First-principles data

surface decomposition of Mo(CH2CHCCH2)* to Mo* + CH2CHCCH2* over Mo(110) by harmonic transition-state theory on r2SCAN+rVV10//rev-vdW-DF2 (remark: the same calculation in rev-vdW-DF2 missed its lab check on barriers) => log10 of the backward rate constant in s⁻¹ (300 °C, per site at unit coverages) 6.7
SiHOC(CH3)(CHC(CH3)(O))* → acac* + SiH* on Rh(211), acac: acetylacetonate by harmonic transition-state theory on RPBE//rev-vdW-DF2 => log10 of the backward rate constant in s⁻¹ (300 °C, per site at unit coverages) 5.7